DFT results

Si0.5Ge0.5(100)(2×1) with two Cl per dimer (one on each atom), etch step (*Ge)GeCl3 + Cl2(g) → *GeCl + GeCl4(g) (Cl2 breaking the last Ge-Ge back bond; once the site has reacted with 2 Cl2), reactant geometry at the Ge center: r(Ge-Cl) = 2.17, 2.17, 2.19 Å, r(Ge-Ge) = 2.57 Å, the 2.57 Å bond dissociates, in-plane cell area 1.22 nm² by r2SCAN+rVV10 (remark: includes the strain of a crowded layer; may include the relief of strain in an etched pit; one random arrangement of the alloy) → zero-point correction to the reaction energy (from the separated reactants to the separated products) 0.02 eV